Computed values

RPBE//rev-vdW-DF2 run on the reaction CH3OH* → CH3O* + H* on Mo(321) precovered with 1.2 PhEt per nm², 1.67 nm² cell, PhEt: ethylbenzene (remark: any barrier to entering the layer is left out) finished: apparent activation barrier, referenced to the gas-phase reactant = 0.11 eV
r2SCAN+rVV10 run on one adsorbed Ni atom on a (111)-oriented Cu substrate compressed by 1.5% along both in-plane directions (remark: not checked against measurements; functionals disagree on its spin) finished: hopping barrier along the easiest diffusion direction = 0.047 eV
r2SCAN on HSE06 geometries run on AlN (aluminum nitride), complex of a Ca atom occupying an Al lattice site and a S atom occupying a N lattice site, charge +1, spin 1/2, about Cs symmetry, nucleus: N with 3 Al at 1.89 to 1.97 Å and 1 Ca at 2.18 Å, with the most spin (remark: in a test radical the isotropic part was over 25% off the all-electron value) finished: isotropic hyperfine parameter A_iso of ¹⁴N = 41.6 MHz, nitrogen-14 anisotropic hyperfine parameter (A∥ − a)/2 = 32.4 MHz
r2SCAN+rVV10 with HSE06 band edges run on 2H-molybdenum diselenide, Sc atom occupying a Mo lattice site (remark: a charge may not be stable; this method missed its lab check) finished: lowest stable net charge = -3 e
r2SCAN on HSE06 geometries run on α-quartz silica in #154, Te atom occupying an O lattice site, charge +1, spin 1/2, about C1 symmetry, nucleus: O with 2 Si at 1.63 Å, 3.11 Å from the atom with the most spin (remark: in a test radical the isotropic part was over 25% off the all-electron value) finished: isotropic hyperfine parameter a for ¹⁷O = -32.5 MHz, A_dip(¹⁷O) (A∥ = A_iso + 2A_dip) = -6.03 MHz
BEEF-vdW on rev-vdW-DF2 geometries run on pristine (110) face of RuO2, ordered monolayer of the phosphonic acid C6H7O3P (R-PO(OH)2 → RPO3H* + H*, R = phenyl, H* on a surface anion), 2.55 molecules/nm², 1 per cell (remark: not checked against measurements; r2SCAN+rVV10's magnetism here may be an artefact) finished: bare-substrate work function = 5.78 eV
DFT (r2SCAN) run on Si (silicon), complex of a substitutional Zn dopant and C in an interstitial position, total magnetic moment 1 μB for q = +1 and 0 μB for q = 0 (remark: it has rearranged away from the named sites; the same atoms are lower as another defect; such values missed their lab check) finished: photoluminescence linewidth at 0 K for recombination of a conduction-band electron with the defect in charge state +1 = 0.11 eV
r2SCAN ΔSCF on r2SCAN+rVV10 geometries run on bare CoSi2(111) slab whose topmost trilayer is Si–Co–Si, F atom (bonded to Mo; 3.7 Å above the adsorbate-free surface's top heavy atom; one of 2 alike) of intact adsorbed MoF6, surface coverage 0.91 nm⁻² (remark: not checked against measurements; partly dissociated, with a bond stretched by over 18%; at best metastable, as a reacted form is lower) finished: ΔBE(F 1s) vs. F bonded to Mo in MoF6(g) (adsorbate-free surface work function Φ added) = -4.49 eV, F 1s BE shift, initial-state part (adsorbate-free surface WF added, reference: F bonded to Mo in gas-phase MoF6) = -1.64 eV, F 1s BE shift due to final-state effects, referenced to F bound to Mo in MoF6 vapor (WF of the adsorbate-free surface added to the BE) = -2.85 eV